At the level of a mean-field microkinetic model on RPBE//rev-vdW-DF2 (worse than guessing on published processes), Cu(hfac)(vtms)/H2O2 thermal ALD of Cu on Cu(111) (doses: 10 Pa for 2 s then 100 Pa for 10 s, with 5 s purges, hfac: hexafluoroacetylacetonate, vtms: vinyltrimethylsilane, SiC5H12) (remark: this model missed its lab check; a ligand's loss in the gas isn't simulated, so a lack of growth or a window may be false; the model has no sink for the precursor's carbon, so any that stays limits growth; saturation is unsure, as dense layers rebuild the surface; no growth of Cu, with solid Cu2O favoured; that may be false, as this functional puts deposition too far uphill) shows a net per-cycle Cu growth at 200 °C of 0.00 atoms/nm² and a net per-cycle Cu growth at 300 °C of 0.00 atoms/nm². According to RPBE on r2SCAN geometries, Be diffusing by the vacancy mechanism in Mo3Al in Pm-3n (starting from Be on Mo's site and a vacancy of Mo, whose lowest pair has Be moved to Al's site) (remark: the same calculation in r2SCAN missed its lab check; an upper bound) has an activation energy for diffusion with a frozen-in vacancy concentration of 1.91 eV. According to harmonic transition-state theory on rev-vdW-DF2, Cu(dmap)2* → Cu(CH3N(CH3)CH2C(CH3)O)(dmap)* + H* on the Al-terminated θ-CuAl2(001) slab precovered with 2.7 adsorbed C2H5 per nm² (1.83 nm² cell, dmap: 1-dimethylamino-2-propoxide) (remark: this method missed its lab check on clean surfaces' barriers; may be too fast, as any rise to the separated fragments isn't counted; further bonds break past the saddle) has a log10 of the reactive uptake coefficient at 300 °C, excluding site blocking by the layer of 0.0. At the PBEsol on r2SCAN geometries level, an excess Ge atom in non-crystalline Ta2O5 (charge +1, Fermi level at mid-gap, mean over cells' lowest sites) (remark: not checked against measurements; a learned potential made the glass; charge or spin leaves the guest in some cells) shows an E_sol (ref. bulk Ge) of 0.61 eV and an E_sol (ref. free Ge atom) of -3.54 eV. According to optB88-vdW//rev-vdW-DF2, the reaction WO(OH)Cl2* + H* → WOCl2* + H2O* on W(110) (remark: this method puts whole depositions too far uphill) has a reaction energy at infinite separation of the adsorbed species of 1.24 eV. According to DD-r2SCAN, a Cd–vacancy defect pair (Cd_Ga–v_Ga) in wurtzite gallium nitride in P6_3mc (net spin 2 μB at charge +2 and 1 μB at charge +1) (remark: the same atoms are lower as another defect; such barriers missed their lab check, and real ones can be far lower) has a Marcus activation energy for electron capture by the defect in charge state +2 of 1.72 eV and a Marcus hole-capture barrier, q = +1 of 0.01 eV. At the rev-vdW-DF2//r2SCAN+rVV10 level, the reaction Ti(OiPr)4 → Ti(OiPr)3* + OiPr* (dissociative adsorption) on bare (101) surface of anatase TiO2 (1.16 nm² cell) (remark: r2SCAN+rVV10 missed its lab check on barriers; a higher saddle may lie on the way; crowded by its periodic images; the saddle covers only a later part of the step) shows an activation barrier from the adsorbed state of 0.08 eV, a relative energy of the transition state (zero = separated reactants) of -2.00 eV and an energetic span of the reaction path (largest rise from any state to a later one) of 0.08 eV. According to RPBE//rev-vdW-DF2, the reaction SiH3CH3* → SiH2CH3* + H* on Si-terminated IrSi(011) (axes b < a < c) precovered with 4.4 PF3 per nm² (1.57 nm² cell) (remark: not checked against measurements) has a reaction energy at infinite separation of the adsorbed species of 0.24 eV.